{"formula": "Mo1 O6 W1", "sg": "No. 26", "case": "isolated sheet, 2 monolayers", "xc": "HSE06@PBE", "remark": "doubtful", "ionization potential [eV]": 8.8}
{"formula": "(11-20)-oriented Al4 As1 P2 Sb1 surface", "sg": "No. 160", "case": "6.0-Å-thick slab", "xc": "revPBE+D3(BJ)", "ionization potential [eV]": 5.0}